Computed values

Formula & Symmetry & System & Theory & Remark & Result \\
\hline
2H-MoSe$_2$ & - & Ru in an interstitial position & DD-RSH-CAM & - & d$_{NN}$(Ru–Se) at q = +1 2.36 Å; d$_{NN}$(Ru–Se) at q = 0 2.33 Å; d$_{NN}$(Ru–Se) at q = -1 2.31 Å; d$_{NN}$(Ru–Se) at q = -2 2.30 Å \\
ZnSe & - & Ru substituting for Zn & DD-RSH-CAM & - & d$_{NN}$(Ru–Se) at q = +2 2.36 Å; ruthenium displacement from the lattice site in the +2 charge state 0.07 Å; d$_{NN}$(Ru–Se) at q = +1 2.39 Å; ruthenium displacement from the lattice site in the +1 charge state 0.11 Å; d$_{NN}$(Ru–Se) at q = 0 2.52 Å; ruthenium displacement from the lattice site in the 0 charge state 0.02 Å \\
As$_2$Se$_3$ & C2/m & Ru substituting for As, at the 4i position with 6 Se nearest neighbours at 2.68 Å on average & HSE06 & this charge state isn't settled & d$_{NN}$(Ru–Se) at q = -1 2.46 Å; ruthenium displacement from the lattice site in the -1 charge state 0.22 Å; d$_{NN}$(Ru–Se) at q = -3 2.45 Å; ruthenium displacement from the lattice site in the -3 charge state 0.29 Å \\